FePd3Cu3Al (P-4m2) was studied in EAM (force field), where its elastic constant C44 equals 60.71 GPa.
Within DFT-LDA, Sn2SiGeO8 (Cmmm) (at 4 GPa) is found to have a calculated band gap of 1.37 eV.
Within GGA-PBEsol, Nb2CGe (P6_3/mmc) (on the lattice of Nb2CSn) (remark: without LO-TO splitting) is found to have a top optical phonon of 604 cm-1.
CuHf (Pm-3m) was studied in PET-OMat-S (machine-learned potential), where its shear modulus (Hill average) equals 29.14 GPa, its Young's modulus (Hill average) equals 81.06 GPa, its elastic constant C11 equals 143.1 GPa, its elastic constant C12 equals 114.3 GPa, its elastic constant C44 equals 46.49 GPa and its Poisson's ratio (Hill average) equals 0.391.